Computed values

According to DFT (r2SCAN), LaRh3Zn2 in P6/mmm has an interband ε2 (3 eV) of 10 and an interband ε2 (5 eV) of 6.4.

At the r²SCAN+U+rVV10 level, Cl6NaPbV in P312 shows an electron density of states mass of 8.1 m_e, an effective density of conduction states at 300 K of 5.8e+20 per cm³, a distance to the next conduction band of its spin of 1.16 eV, a hole mass of 10 m_e, a hole density of states mass of 9.0 m_e and an effective density of valence states at 300 K of 6.8e+20 per cm³.

According to DFT (r2SCAN), Ca2Cu3Ge4Pt in P-4m2 has a width of hyperbolic range of 0.00 eV and a mean interband ε2 from 800 to 2500 nm of 34.

At the hybrid DFT (HSE06) level, Br6LiNa5 in C2/m shows a calculated least direct gap of 5.57 eV, a calculated band gap with spin-orbit coupling of 5.38 eV and a calculated least direct gap with spin-orbit coupling of 5.38 eV.

According to r²SCAN+rVV10, Br6Li2Pu in P-31m has an electron density of states mass of 11 m_e, an effective density of conduction states at 300 K of 8.8e+20 per cm³, a distance to the next conduction band of its spin of 0.20 eV, a distance to the conduction bottom of the other spin of 1.16 eV, a hole mass of 2.2 m_e and a hole density of states mass of 1.4 m_e.

At the hybrid DFT (HSE06) level, Bi2ZnCoO6 in R3 shows a calculated band gap of 0.91 eV.

At the DFT (r2SCAN) level, Ba2Mg2GeSi in P4mm shows a shear modulus of 25.2 GPa, a Young's modulus of 61.3 GPa, a Poisson ratio of 0.21, a density of 4.11 g/cm³, a hydrostatic bulk modulus of 35.5 GPa and a universal anisotropy index of 0.55.

At the r²SCAN+rVV10 level, AgCs2I6La in P-3m1 shows a hole mass (in the ab plane) of 1.3 m_e and a hole mass (along c) of 4.6 m_e.

At the DFT (r2SCAN) level, MnFeGe in P-62m shows an energy of formation of -0.13 eV per atom.

According to DFT (r2SCAN), Li2MgGeS4 in Pmn21 has a mean Bader charge (Li) of 0.89 e, a mean Bader charge (Mg) of 1.68 e, a mean Bader charge (Ge) of 1.48 e and a mean Bader charge (S) of -1.23 e.

At the DFT (r2SCAN) level, Sc2Zr2Zn in I4/mmm shows a wavelength (dip in reflectance) of 520 nm and a reflectance (dip in reflectance) of 44 %.

According to r²SCAN+SOC, C7H18Br2N4OPdS in P-1 has a valence spin splitting of 0.00 meV, a valence spin splitting coefficient α of 0.00 eV Å, a conduction spin splitting of 0.00 meV and a conduction spin splitting coefficient α of 0.00 eV Å.

At the hybrid DFT (HSE06) level, TmPaS4 in P2/m (remark: 4f levels left out) shows a calculated least direct gap of 2.63 eV, a calculated band gap with spin-orbit coupling of 2.17 eV and a calculated least direct gap with spin-orbit coupling of 2.43 eV.

At the DFT (r2SCAN) level, Y5CuPb3 in P63/mcm shows a plasma frequency of 2.13 eV, a rms Fermi velocity of 2.77 ×10⁵ m/s, a resistivity times mean free path of 32.3 ×10⁻¹⁶ Ω m², a lowest plasma frequency of 1.52 eV, a highest plasma frequency of 3.00 eV and a resistivity times mean free path along best axis of 17.4 ×10⁻¹⁶ Ω m².

At the DFT (r2SCAN) level, AgSbS2 (silver antimony sulfide) in Pnma shows a bulk modulus of 38 GPa.

According to DFT (r2SCAN), M'-type thulium tantalate has an elastic constant (C11) of 347 GPa, an elastic constant (C12) of 89.3 GPa, an elastic constant (C13) of 130 GPa, an elastic constant (C22) of 183 GPa, an elastic constant (C23) of 95.8 GPa and an elastic constant (C33) of 350 GPa.

According to DFT (r2SCAN), IrK2O12Te3 in C2/m has an energy of formation of -1.25 eV per atom.

At the DFT (r2SCAN) level, CrMo2W in F-43m shows a states at the Fermi level of 0.42 per eV per atom.

At the DFT (r2SCAN) level, Ir5Th in P6/mmm shows a plasma frequency of 4.91 eV, a rms Fermi velocity of 3.97 ×10⁵ m/s, a resistivity times mean free path of 8.96 ×10⁻¹⁶ Ω m², a lowest plasma frequency of 4.38 eV, a highest plasma frequency of 5.83 eV and a resistivity times mean free path along best axis of 6.84 ×10⁻¹⁶ Ω m².

At the r²SCAN+SOC level, AuBiCl6Na2 in P1 shows a valence spin splitting of 33 meV and a conduction spin splitting of 62 meV.

According to r²SCAN+rVV10, C14H12CoN2O10 in P-1 has a mean electron mass of 1.60 electron masses.

At the DFT (r2SCAN) level, Al2In2Mg7 in C2/m shows an electrons per atom (filled shells, In 5s) of 1.5, a band centre from the Fermi level (filled shells, In 5s) of -5.68 eV, an electrons per atom (filled shells, In 5p) of 3.1, a band centre from the Fermi level (filled shells, In 5p) of -3.17 eV, an electrons per atom (filled shells, Al 3p) of 2.9 and a band centre from the Fermi level (filled shells, Al 3p) of -3.04 eV.

According to hybrid DFT (HSE06), CaNiO9P2V in Pnma has a calculated least direct gap of 3.57 eV.

According to r²SCAN+rVV10, Ca3MgN2 in C2/m has a colour CIELAB (L*) of 53, a colour CIELAB (a*) of -5, a colour CIELAB (b*) of -7 and a colour CIELAB (C*) of 9.

According to DFT (r2SCAN), BiGaNi2Ti2 in I-42d has a mean electron mass of 0.93 electron masses.

At the r²SCAN+rVV10 shifted to the HSE06 gap level, CsLiPuS3 in P2_1/m shows a refractive index at 589 nm (at 17° from a) of 2.12, a refractive index at 589 nm (at 37° from c) of 2.57 and a refractive index at 589 nm (along b) of 2.56.

According to DFT (r2SCAN), Gd3CO2 in Immm has an energy of formation of -2.28 eV per atom.

At the DFT (r2SCAN) level, ScZrIr2 in P4/mmm shows a states at Fermi level with spin-orbit coupling of 0.52 per eV per atom and a cohesive energy with spin-orbit coupling of 6.58 eV/atom.

According to DFT (r2SCAN), GaMg3Pd2 in Fd-3m has a shear modulus of 42.3 GPa, a Young's modulus of 110 GPa, a Poisson ratio of 0.30, a density of 5.68 g/cm³, a hydrostatic bulk modulus of 90.8 GPa and a universal anisotropy index of 0.26.

At the DFT (r2SCAN) level, AuH4LiRb2 in Fddd shows a hole mass (along a) of 1.2 m_e, a hole mass (along c) of 3.0 m_e and a hole mass (along b) of 9.3 m_e.

At the r²SCAN+rVV10 level, C10H8N2O4S in P-1 shows an electrons per atom (filled shells, N 2p) of 3.4, a band centre from the valence band top (filled shells, N 2p) of -4.65 eV, an electrons per atom (filled shells, S 3p) of 1.3 and a band centre from the valence band top (filled shells, S 3p) of -6.24 eV.

According to DFT (r2SCAN), GaPd2SnSr in P4/nmm has a permittivity at 633 nm (ε1) of -11 and a permittivity at 633 nm (ε2) of 11.